First-principles data

With RPBE, we obtain for the (11-21) surface of ScRhP (P-62m) an energy of CH4's fragments side by side in RPBE of 0.29 eV.